Formula & System & Functional & Remark & Result \\
\hline
bare siloxane-reconstructed α-quartz SiO$_2$(0001) & etch step (*O)2SiF2 + HF(g) + HF(g) → (*O)SiF3 + *OH + HF(g) (HF breaking the Si-O back bond, with a second HF as the proton's relay; once the site has reacted with 2 HF), 1.44 nm² supercell & r2SCAN+rVV10 & this method missed its lab check on barriers & barrier height ΔE‡ above the adsorbed pre-reaction complex 0.79 eV; saddle-point energy relative to the separated-reactant asymptote -0.06 eV; E$_a$,rev (from adsorbed products) 0.73 eV \\
(2×1)-reconstructed Ge(100) surface with each dimer atom capped by a single H & etch step (*Ge)2(*GeH)GeBr + HF(g) → (*Ge)2GeBrF + *GeH2 (HF breaking the Ge-Ge dimer bond), 1.28 nm² supercell & HSE06-D3(BJ)//r2SCAN+rVV10 & r2SCAN+rVV10 missed its lab check on barriers & barrier height ΔE‡ above the adsorbed pre-reaction complex 1.66 eV; saddle-point energy relative to the separated-reactant asymptote 1.35 eV; reverse activation barrier 1.59 eV \\